According to r²SCAN, PbAl3Ga2Ba5 (P-6m2) has an Al NQCC (absolute value) of 3.97 MHz, an Al NQR frequency ν_NQR (highest line) of 1.12 MHz, a main component Vzz of the EFG tensor at Pb of 4.82 ×10²¹ V/m² and an EFG asymmetry (Pb) of 0.00.
According to r²SCAN, AgHgPS4 (Pc) has a mh at 5° to the (001) plane normal of 0.72 mₑ, a b-axis hole mass mh,b of 1.0 mₑ and a m* of holes at 5° from the a-axis of 1.6 mₑ.
According to r²SCAN, Sc2BeCeN4 (Cmcm) has a cell volume per atom of 11.3 Å^3/atom.
At the r²SCAN level, PdRh9Nb2 (P4/mmm) shows an interband ε2 at 0.5 eV of 135, an interband ε2 at 0.75 eV of 95, an interband ε2 at 1 eV of 76, an interband ε2 at 1.25 eV of 55, an interband ε2 at 1.5 eV of 44 and an interband ε2 at 2 eV of 45.
According to r2SCAN+rVV10, Rb3CaPu2S6 (C2/m) has a DOS(EF) (with SOC) of 0.56 per eV per atom.
At the r²SCAN level, RhPuP (P6_3/mmc) shows a modulus of the Pu atomic spin moment with SO coupling of 4.39 Bohr magnetons.
At the r²SCAN level, Zr3B4 (Immm) shows a mean Zr Bader volume of 13.7 Å³ and a mean B Bader volume of 11.0 Å³.
At the r2SCAN+rVV10 level, Pu3PaTl3S8 (R-3m) shows an electron DOS mass mde of 16 mₑ, a NC (300 K) of 1.6e+21 per cm³, a CB1–CB2 separation within the CBM spin channel of 0.00 eV, a mh* of 12 mₑ, a valence-band density-of-states effective mass of 6.2 mₑ and an effective DOS Nv (T = 300 K) of 3.9e+20 per cm³.